low-k OSG Si-C hydrolysis (aqueous, ethylenediamine-assisted, cluster model SiF₃-CH₃) (extra explicit waters: 3, etchant: 1 M, mechanism: associative) was studied in ωB97M-V/SMD//B3LYP-D4 (remark: this method missed its lab check; in ωB97M-V/SMD it lies below a neighboring minimum, so is no barrier from that side), where its Gibbs energy of the first transition state relative to the separated reactants (Si-O forms and H transfer, 25 °C) equals 30.3 kJ/mol.